According to DFT (r2SCAN), the Be_{Ga} defect in gallium(III) phosphide (lowest-energy configuration for each charge state) (remark: not checked against measurements) has an Ω_rel for q = -1 with EF at the valence-band maximum of -11.3 Å^3, a relaxation volume in charge state -1 with the Fermi level at the conduction band minimum of -8.2 Å^3, a strain derivative of the defect formation energy, dE_f/dε, for biaxial tension in the (001) plane, q = -1, EF at the VBM of 71 meV/% and a strain sensitivity of the charged-state formation energy at the VBM, q = -1, uniaxial tensile stress along [110], signed per unit tensile strain of 35 meV/%.